Task: estimate the GGA-PBEsol result for orthorhombic BaSrNbPbO6 (Pmmm).
Answer: enthalpy of formation -2.4 eV per atom

Q: What does RPBE give for orthorhombic NbTiSiGe (Pmmm) (remark: doubtful: it includes the strain energy of another functional's geometry)?
A: The enthalpy of formation is -0.4 eV per atom.

Task: estimate the GGA-PBE result for trigonal Ti5NbC3N3 (P3m1).
Answer: enthalpy of formation -1.3 eV per atom

Q: What does GGA-PBE give for trigonal Nb8V2Ge7 (P-31m)?
A: The enthalpy of formation is -0.4 eV per atom.

Task: estimate the MACE-MPA-0 (machine-learned potential) result for monoclinic AuAg7InSn (Pm).
Answer: enthalpy of formation 0.0 eV per atom

Task: estimate the r²SCAN result for orthorhombic GaAl2BAs4 (Pmm2).
Answer: enthalpy of formation -0.3 eV per atom

Task: estimate the MACE-MPA-0 (machine-learned potential) result for post-perovskite magnesium metagermanate (Cmcm).
Answer: enthalpy of formation -2.1 eV per atom
As measured, MgGeO3 (phase not stated) has a formation enthalpy of -1208.3 kJ/mol (298 K).

Q: What does PET-OMat-S (machine-learned potential) give for trigonal VSnTe4 (P-3m1) (remark: doubtful: it includes the strain energy of another functional's geometry)?
A: The enthalpy of formation is -0.1 eV per atom.

Task: estimate the GGA-PBE result for TaCoCuAl (P4mm).
Answer: enthalpy of formation -0.2 eV per atom

Task: estimate the GGA-PBE result for monoclinic TaNb2P3 (Cm) (remark: doubtful: it includes the strain energy of another functional's geometry).
Answer: enthalpy of formation -1.0 eV per atom

Task: estimate the PET-OMat-S (machine-learned potential) result for monoclinic In3PAsSb (Cm).
Answer: enthalpy of formation -0.2 eV per atom

Task: estimate the LDA result for orthorhombic bismuth metasilicate (Cmc21).
Answer: enthalpy of formation -2.2 eV per atom

Task: estimate the PET-OMAD-S (machine-learned potential) result for hexagonal ordered Hf0.5Zr0.5N (P-6m2).
Answer: enthalpy of formation -1.9 eV per atom

Task: estimate the GGA-PBEsol result for trigonal ordered In0.5Al0.5Sb (P3m1).
Answer: enthalpy of formation -0.1 eV per atom

Task: estimate the PET-MAD-S 1.6 (machine-learned potential) result for monoclinic In2Ga5As7 (Cm) (Cm order with 33% unlike pairs).
Answer: enthalpy of formation -0.4 eV per atom

Q: What does r²SCAN give for orthorhombic ordered MgS0.5Se0.5 (Ima2)?
A: The enthalpy of formation is -1.6 eV per atom.